{"formula": "Mg2 O3 Zn1", "sg": "Cc", "case": "+1.2% equibiaxial strain in (001)", "xc": "DFT-PBEsol", "lowest optical phonon at the zone centre (negative if imaginary) [cm⁻¹]": 117.0, "mean electronic relative permittivity": 3.563, "long-wavelength refractive index (mean over directions)": 1.887}